Calculated properties

SiO2 (amorphous), one CH4 molecule, one amorphous cell, at its Si8O8 ring bottleneck, nearest atom 2.02 Å from the center in the gas-free matrix, minimum penetrant–matrix distance H–O 2.14 Å / PBE0-D3(BJ) on r2SCAN+rVV10 geometries (remark: not checked against measurements; a learned potential made the glass) / bottleneck energy of the easiest permeation path through the glass, relative to the permeant in vacuum 1.43 eV / Ea for diffusion (highest transition state on the easiest route through the glass vs. the most stable site) 1.77 eV
a-InGaZnO4, O atom (bonded to 2 In, 1 Ga and 1 Zn at 1.80 to 2.37 Å), pristine, quenched model 7 / LAK on r2SCAN geometries (remark: such values missed their lab check; a learned potential made the glass; the sign means little, as η is near 1) / ¹⁷O quadrupole coupling constant (C_Q) -3.41 MHz